hydroxylated monoclinic HfO2 (-111) facet with 2.3 terminal OH and 2.3 μ-OH groups per nm², F atom (bonded to S; one of 5 alike) of intact adsorbed SF6, adsorption density 0.76 nm⁻² by HSE06 ΔSCF on r²SCAN+rVV10 geometries (remark: not checked against measurements; less sure, as electrons probably drifted into a level that the hole pulls down) → chemical shift ΔEb of the fluorine 1s binding energy relative to fluorine bonded to sulfur in SF6 vapour -0.75 eV
clean AlN(10-10) slab, F atom (bonded to Al of the surface; one of 2 alike) of reacted WF6 (split into F4W (on Al and N) and 2 × F (on Al)), adsorption density 1.08 nm⁻² by HSE06 ΔSCF on r²SCAN+rVV10 geometries (remark: not checked against measurements; other products may be lower) → chemical shift ΔEb of the fluorine 1s binding energy relative to fluorine bonded to tungsten in WF6 vapour -4.91 eV
clean C54-TiSi2(001), F atom (bonded to C; F-C 1.34 Å; one of 2 alike) of intact adsorbed hexafluoroacetylacetone (enol), adsorption density 0.64 nm⁻² by r²SCAN ΔSCF on r²SCAN+rVV10 geometries (remark: not checked against measurements; the thin slab distorts; the surface is metastable, as it has a lower form) → core-level F 1s binding-energy shift (relative to F bonded to C in gaseous Hhfac, 1.34 Å from its heavy neighbour, after adding the adsorbate-free surface's work function) -1.94 eV, initial-state part of the F 1s shift (relative to F bonded to C in gaseous Hhfac, 1.34 Å from its heavy neighbour, after adding the adsorbate-free surface's work function) 0.01 eV, final-state (screening) part of the F 1s shift (relative to F bonded to C in gaseous Hhfac, 1.34 Å from its heavy neighbour, after adding the adsorbate-free surface's work function) -1.95 eV
α-cristobalite SiO2(101) with 2.4 OSiMe3 and 2.4 OH per nm², F atom (in C4F6; bonded to C; F-C 1.38 Å; one of 3 alike) of reacted hexafluorobutadiene (turned into C5H3F6 (with CH3 from the slab, on Si)), coverage 0.61 per nm² by r²SCAN ΔSCF on r²SCAN+rVV10 geometries (remark: not checked against measurements; one of several forms of this termination; other products may be lower) → F 1s binding energy shift vs. C-bonded F in gaseous C4F6 (F–C bond length 1.31 Å) -3.09 eV, initial-state part of the F 1s shift (relative to F bonded to C in gaseous C4F6, 1.31 Å from its heavy neighbour) -2.12 eV, final-state (screening) part of the F 1s shift (relative to F bonded to C in gaseous C4F6, 1.31 Å from its heavy neighbour) -0.97 eV